{"compound": "O adsorbed on clean RuAl(110), coverage 1.0 nm⁻²", "system": "1.00 nm² cell", "method": "r2SCAN+rVV10", "remark": "from a provisional projection; r2SCAN+rVV10's magnetism here may be an artefact", "mean O-Ru ICOHP (added O bonded to 1 Al and 2 Ru) [eV]": -3.32, "mean O-Ru bond order ICOBI (added O bonded to 1 Al and 2 Ru)": 0.48, "mean O-Al ICOHP (added O bonded to 1 Al and 2 Ru) [eV]": -6.35, "mean O-Al bond order ICOBI (added O bonded to 1 Al and 2 Ru)": 0.60}
{"compound": "initially clean Ru(10-10) after adsorption of 4.4 O atoms per nm²", "system": "0.92 nm² cell", "method": "r2SCAN+rVV10", "remark": "from a provisional projection; r2SCAN+rVV10's magnetism here may be an artefact", "mean O-Ru ICOHP (added O bonded to 3 Ru) [eV]": -3.40, "mean O-Ru bond order ICOBI (added O bonded to 3 Ru)": 0.46}